Nb2 Zn1 (I4/mcm, tetragonal); BEEF-vdW; formation energy 0.1 eV per atom
Ag1 Te2 Ti6 (P-62m, hexagonal); PET-OMAD-S (machine-learned potential); formation energy -0.3 eV per atom